{"compound": "amorphous gallium zinc oxide with an atomic Ga:Zn ratio of 1:5", "system": "Zn atom (bonded to 3 O; to 4 O without the defect; 1.65 Å from the defect) at an O vacancy holding one H (charge -1; as H on metal; the missing O was bonded to 4 Zn; nearest metals Zn at 1.6 Å, Zn at 1.7 Å, Zn at 1.7 Å, Zn at 2.2 Å and Zn at 3.5 Å)", "method": "LAK on r2SCAN geometries", "remark": "such values missed their lab check; a learned potential made the glass; metals trap two of the electrons, and in HSE06 such forms are almost never as stable as charge +1", "quadrupole coupling C_Q of ⁶⁷Zn [MHz]": -12.3}
{"compound": "amorphous indium zinc oxide with an atomic In:Zn ratio of 1:2", "system": "Zn atom (bonded to 4 O; 2.73 Å from the defect) at an O vacancy with one H 2.5 Å away (charge -1; as H on metal; the missing O was bonded to 1 In and 3 Zn; the metals nearest to the vacant site are In at 1.6 Å, Zn at 1.8 Å, Zn at 1.8 Å, Zn at 2.1 Å and In at 3.4 Å)", "method": "LAK on r2SCAN geometries", "remark": "such values missed their lab check; a learned potential made the glass; it may ionize in a larger cell; metals trap two of the electrons, and in HSE06 such forms are almost never as stable as charge +1", "quadrupole coupling C_Q of ⁶⁷Zn [MHz]": 24.4}